Simulation summary

[GGA-PBE] TiSnO4 (Pnc2), -0.8% uniaxial strain along [010] (remark: doubtful): hole mass (harmonic mean over directions) = 2.118 m_e
[GGA-PBEsol] pyrite-type zinc diselenide: hole mass (harmonic mean over directions) = 0.345 m_e
[GGA-PBEsol] monoclinic dilithium carbonate, (100) biaxial strain, ε = -1.5% (remark: doubtful): hole mass (harmonic mean over directions) = 5.207 m_e
[revTPSS] Cd2Al3GaS8 (C2) (remark: doubtful): hole mass (harmonic mean over directions) = 1.198 m_e
[GGA-PBE] WMo3S5Se3 (Cm, no. 8): hole mass (harmonic mean over directions) = 0.754 m_e
[GGA-PBE] NaBaZrBiO6 (F-43m, no. 216), (001) biaxial strain, ε = +2.4% (remark: doubtful): hole mass (harmonic mean over directions) = 1.526 m_e
[LDA] lead zirconate titanate 50/50 (Pb2ZrTiO6) (Pmm2, no. 25), (100) biaxial strain, ε = -0.75% (remark: doubtful): hole mass (harmonic mean over directions) = 0.536 m_e
[GGA-PBEsol] m-hafnium(IV) oxide, under 7.5 GPa (remark: doubtful): hole mass (harmonic mean over directions) = 1.475 m_e
[GGA-PBEsol] InTaN2O (C2/m), at 3 GPa: hole mass (harmonic mean over directions) = 0.374 m_e
[PBEsol+U] ZnAl2O4 spinel (Fd-3m), +1.2% biaxial strain in the (001) plane: hole mass (harmonic mean over directions) = 1.394 m_e
[GFN1-xTB (tight binding)] wurtzite BP (P63mc), +0.5% biaxial strain in the (0001) plane: hole mass (harmonic mean over directions) = 0.289 m_e, energy relative to the unstrained cell = 0.786 meV/atom, mean in-plane stress, positive in tension = 2.088 GPa
[GGA-PBE] LaScAl2O6 (I-42m), at 1.5 GPa: hole mass (harmonic mean over directions) = 1.059 m_e
[PBE+D3(BJ)] Al4As3P (P-43m): hole mass (harmonic mean over directions) = 0.266 m_e, shear modulus (Hill average) = 43.25 GPa, Young's modulus (Hill average) = 109.0 GPa, elastic constant C11 = 114.7 GPa, elastic constant C12 = 56.51 GPa
[revPBE] ScGaN2O8 (P-4, no. 81) (remark: doubtful): hole mass (harmonic mean over directions) = 6.138 m_e
[PBE+D3(BJ)] BiVC2 (R3m, no. 160) (remark: doubtful: the gap is so narrow that the bands may be inverted): hole mass (harmonic mean over directions) = 0.491 m_e
[GGA-PBEsol] ZrO2 (Pca21): hole mass (harmonic mean over directions) = 1.892 m_e